Calculated properties

| Formula | Space group | Case | Theory | Remark | Result |
|---|---|---|---|---|---|
| WIr | I41/amd | - | DFT-LDA | - | mean density of states in a window of roughly ±0.2 eV centred on E_F 0.767 states/eV per atom; mean magnitude of the group velocity on the Fermi surface 5.115 10⁵ m/s |
| YScIn2N4 | C2/m | biaxially strained by +2.4% in the (001) plane, cell otherwise fixed | r²SCAN | - | average nearest-neighbor distance 2.314 Å; shortest In nearest-neighbour distance 2.300 Å; largest In–ligand distance in the first coordination shell 2.450 Å |
| Nb2Ru2CN | Imm2 | - | r2SCAN+SOC | - | computed band-gap energy 0.00 eV |
| Rb2Mg3GeP4 | C222 | - | rSCAN | doubtful: it includes the strain energy of another functional's geometry | E_f -0.65 eV/atom |
| Y2Pt3Zn | R-3m | - | GGA-PBEsol | - | min. optical phonon freq. at Γ (imag. as negative) 46.48 cm-1; phonon-limited in-plane resistivity ρ_ab at room temperature 36.81 μΩ-cm; phonon-limited resistivity along the c axis at room temperature 15.91 μΩ-cm; λ_ep 0.355; electronic MFP λ_e (T = 300 K) 6.283 nm |
| Zr4V3CrGe4 | C2/m | - | PET-OMAD-S (machine-learned potential) | without LO-TO splitting | highest phonon wavenumber at q = 0 (without LO–TO splitting) 294 cm-1 |
| MgPtPd2 | P4/mmm | +1% biaxial strain in the (001) plane | r²SCAN | - | strain along the (001) plane normal -1.447 % |
| ordered CaS0.25Se0.75 | Cmmm | -2.4% isotropic strain within the (001) plane | r²SCAN | without LO-TO splitting | highest phonon wavenumber at q = 0 (without LO–TO splitting) 277 cm-1 |